Calculated properties

- gaseous W(CH3CH(CH3)O)Br4: ωB97M-V//ωB97X-D3(BJ) ground-state spin multiplicity 2
- gaseous Ni(CH3O)(dmap), dmap: 1-dimethylamino-2-propoxide: ωB97M-V//ωB97X-D3(BJ) ground-state spin multiplicity 3
- gaseous Rh(NH2)4F2: ωB97M-V//ωB97X-D3(BJ) (remark: spin-contaminated) ground-state spin multiplicity 2
- gaseous NiMe2(cod)⁺, rearranged, cation of: (1,5-cyclooctadiene)dimethylnickel: ωB97M-V//ωB97X-D3(BJ) ground-state spin multiplicity 2
- gaseous Mo(N(CH3)2)3(NH2NH): ωB97M-V//ωB97X-D3(BJ) ground-state spin multiplicity 1
- gaseous Cr(C2H4)(CO)5⁺, cation of: pentacarbonyl(ethylene)chromium: ωB97M-V//ωB97X-D3(BJ) ground-state spin multiplicity 2
- gaseous Fe(iPr-amd)2⁺, cation of: bis(N,N'-diisopropylacetamidinato)iron: ωB97M-V//ωB97X-D3(BJ) ground-state spin multiplicity 6
- gaseous Ni(CH3CH2O)Cl: ωB97M-V//ωB97X-D3(BJ) ground-state spin multiplicity 3
- gaseous Co(EtCp)(OH)⁻, anion of: (ethylcyclopentadienyl)(hydroxo)cobalt: ωB97M-V//ωB97X-D3(BJ) ground-state spin multiplicity 3
- gaseous Cu(Me-amd)2⁺, cation of: bis(N,N'-dimethylacetamidinato)copper: ωB97M-V//ωB97X-D3(BJ) (remark: a ground state's spin is unsure) ground-state spin multiplicity 3
- gaseous V(N(CH3)2)3(SiH3): ωB97M-V//ωB97X-D3(BJ) ground-state spin multiplicity 2
- gaseous V(SiCl3)Cl3: ωB97M-V//ωB97X-D3(BJ) ground-state spin multiplicity 2
- gaseous Cu(NH3)⁻, in loosely held pieces, anion of: amminecopper: ωB97M-V//ωB97X-D3(BJ) ground-state spin multiplicity 1
- gaseous W(OH)2Cl3: ωB97M-V//ωB97X-D3(BJ) ground-state spin multiplicity 2
- gaseous RhO(acac)(cod), acac: acetylacetonate, cod: 1,5-cyclooctadiene: ωB97M-V//ωB97X-D3(BJ) ground-state spin multiplicity 3